r²SCAN gives orthorhombic KInTe₂O₆ in #62 a cohesive energy of 3.97 eV per atom.